gallium nitride, (As_N–Mn_Ga) defect complex, charge +1, spin 3/2, about Cs symmetry, nucleus: Ga with 4 N at 1.93 to 1.95 Å, 3.29 Å from the atom with the most spin, mean of 2 alike / DD-PBE0 on HSE06 geometries (remark: the sign means little, as η is near 1) / ⁶⁹Ga quadrupolar coupling constant CQ: 6.28 MHz